{"formula": "rhombohedral LaMgPdAg", "sg": "R3m, rhombohedral", "xc": "r2SCAN", "colour CIELAB (L*)": 78, "colour CIELAB (a*)": 3, "colour CIELAB (b*)": 15, "colour CIELAB (C*)": 15}
{"formula": "tetragonal Y₂ScSnC", "sg": "P4/mmm, tetragonal", "xc": "r2SCAN", "permittivity at 633 nm (ε1)": 7.1, "permittivity at 633 nm (ε2)": 16}
{"formula": "Ba2InO3F", "sg": "P4/nmm", "xc": "r2SCAN", "mean Bader basin volume (Ba) [Å³]": 24.5, "mean Bader basin volume (In) [Å³]": 11.6, "mean Bader basin volume (O) [Å³]": 14.7, "mean Bader basin volume (F) [Å³]": 16.9}
{"formula": "hexagonal Mg₃In", "sg": "P6₃/mmc, hexagonal", "xc": "r2SCAN", "electrons per atom (filled shells, In 5s)": 1.7, "band centre from the Fermi level (filled shells, In 5s) [eV]": -5.73, "electrons per atom (filled shells, In 5p)": 3.6, "band centre from the Fermi level (filled shells, In 5p) [eV]": -2.65}